Calculated properties

Calculations on Co2NiSi6 in Cmcm with r²SCAN (remark: doubtful: it includes the strain energy of another functional's geometry) yield an energy per atom referenced to the I4/mmm atomic arrangement of -3.538 meV atom⁻¹. With PBEsol, we obtain for orthorhombic ZnCd₂F₂Br₄ in Immm, no. 71 an energy per atom referenced to the I4/mmm atomic arrangement of -29.59 meV atom⁻¹.